Computed values

AlN₂Ti (I4₁/amd, #141), Ag diffusion by exchange with a vacancy, atomically ordered alloy, impurity substituting for nitrogen and paired with a vacant nitrogen site by optB86b-vdW on r²SCAN geometries (remark: the same calculation in r2SCAN missed its lab check) → extrinsic diffusion activation energy (fixed vacancy concentration) 2.44 eV
niobium nitride (P-6m2), Cu diffusion via vacancies, on Nb's site, paired with a vacancy of Nb by DFT-r2SCAN (remark: this method missed its lab check) → extrinsic diffusion activation energy (fixed vacancy concentration) 1.78 eV
NiAl (Pm-3m), Ge migration by the vacancy mechanism, on Ni's site, paired with a vacancy of Ni by optB86b-vdW on r²SCAN geometries (remark: the same calculation in r2SCAN missed its lab check; an upper bound) → extrinsic diffusion activation energy (fixed vacancy concentration) 2.41 eV
titanium disilicide (Fddd), Ge diffusion via vacancies, on Si's site, paired with a vacancy of Si, axes a < b < c by PBEsol on r²SCAN geometries (remark: the same calculation in r2SCAN missed its lab check) → extrinsic diffusion activation energy (fixed vacancy concentration) 0.52 eV
Ta4N3 (I4/mmm), Al migration by the vacancy mechanism, an ordered alloy, on Ta's site, paired with a vacancy of Ta by PBEsol on r²SCAN geometries (remark: the same calculation in r2SCAN missed its lab check) → extrinsic diffusion activation energy (fixed vacancy concentration) 3.67 eV
niobium carbide (Fm-3m), Co diffusion via vacancies, on C's site, paired with a vacancy of C by optB86b-vdW on r²SCAN geometries (remark: the same calculation in r2SCAN missed its lab check) → extrinsic diffusion activation energy (fixed vacancy concentration) 2.37 eV
titanium trialuminide (I4/mmm), Ga diffusion via vacancies, on Al's site, paired with a vacancy of Al by optB86b-vdW on r²SCAN geometries (remark: the same calculation in r2SCAN missed its lab check; an upper bound) → extrinsic diffusion activation energy (fixed vacancy concentration) 0.77 eV
Ti2N (P42/mnm), Co migration by the vacancy mechanism, on Ti's site, paired with a vacancy of Ti by RPBE on r²SCAN geometries (remark: the same calculation in r2SCAN missed its lab check) → extrinsic diffusion activation energy (fixed vacancy concentration) 1.71 eV
titanium carbide (Fm-3m), Zn diffusion via vacancies, on C's site, paired with a vacancy of C by RPBE on r²SCAN geometries (remark: the same calculation in r2SCAN missed its lab check) → extrinsic diffusion activation energy (fixed vacancy concentration) 2.51 eV
TiN (Fm-3m), Si migration by the vacancy mechanism, on Ti's site, paired with a vacancy of Ti by RPBE on r²SCAN geometries (remark: the same calculation in r2SCAN missed its lab check) → extrinsic diffusion activation energy (fixed vacancy concentration) 2.99 eV
tantalum nitride (P-6m2), Al diffusion via vacancies, on N's site, paired with a vacancy of N by PBEsol on r²SCAN geometries (remark: the same calculation in r2SCAN missed its lab check; may not be converged with the cell's size; an upper bound) → extrinsic diffusion activation energy (fixed vacancy concentration) 2.97 eV
tantalum carbide (Fm-3m), Zn diffusion via vacancies, on C's site, paired with a vacancy of C by RPBE on r²SCAN geometries (remark: the same calculation in r2SCAN missed its lab check) → extrinsic diffusion activation energy (fixed vacancy concentration) 2.86 eV
tantalum disilicide (P6222), Pt diffusion via vacancies, on Ta's site, paired with a vacancy of Ta by RPBE on r²SCAN geometries (remark: the same calculation in r2SCAN missed its lab check; an upper bound) → extrinsic diffusion activation energy (fixed vacancy concentration) 5.06 eV
ruthenium aluminide (Pm-3m), Pt diffusion via vacancies, on Ru's site, paired with a vacancy of Ru by optB86b-vdW on r²SCAN geometries (remark: the same calculation in r2SCAN missed its lab check) → extrinsic diffusion activation energy (fixed vacancy concentration) 2.18 eV
zirconium diboride (P6/mmm), W diffusion via vacancies, on Zr's site, paired with a vacancy of Zr by DFT-r2SCAN (remark: this method missed its lab check; may not be converged with the cell's size) → extrinsic diffusion activation energy (fixed vacancy concentration) 6.02 eV
CoSi2 (Fm-3m), Mg migration by the vacancy mechanism, on Si's site, paired with a vacancy of Si by PBEsol on r²SCAN geometries (remark: the same calculation in r2SCAN missed its lab check; an upper bound) → extrinsic diffusion activation energy (fixed vacancy concentration) 1.46 eV